When Co4SbAs3S4 (R3, #146) is calculated with MS2 (remark: doubtful: it includes the strain energy of another functional's geometry), the enthalpy of mixing ΔH_mix from the P213 end members CoSbS and CoAsS is 21.10 meV per atom.